First-principles data

hybrid DFT (HSE06) predicts that Sr3YbRhO6 (space group R-3c) has a computed least direct gap of 3.64 eV.
DFT (r2SCAN) gives N5NpTa2 (space group Cmcm, orthorhombic) a computed least direct gap of 0.82 eV and a computed band gap with spin-orbit coupling of 0.61 eV.
hybrid DFT (HSE06) gives LaCuSnSe3 (space group Cmcm) a computed least direct gap of 1.95 eV, a computed band gap with spin-orbit coupling of 1.76 eV and a computed least direct gap with spin-orbit coupling of 1.90 eV.
hybrid DFT (HSE06) gives Cl8In3Na3Zn (space group R-3m, rhombohedral) a computed least direct gap of 3.45 eV and a computed band gap with spin-orbit coupling of 3.04 eV.